Computed values

low-cristobalite SiO2(101) with 4.9 single silanol groups per square nanometre, reaction O-Ni(C5H5)* + NH3 → O-Ni(NH2)* + CpH (co-reactant's ligand exchange; following O-H* + NiCp2 → O-Ni(C5H5)* + CpH; the grafted Ni is bonded to one O of the surface), lateral cell area of 1.63 nm² by r2SCAN+rVV10 (remark: not checked against measurements) => E_ads of the unreacted molecule (negative = bound) -1.05 eV, E_rxn (separated products vs. separated reactants) 1.40 eV, overall reaction energy at the best site found, separated reactants to separated products 1.16 eV, E(adsorbed products) − E(separated reactants), before desorption 0.42 eV, energy of desorption of the gaseous product 0.98 eV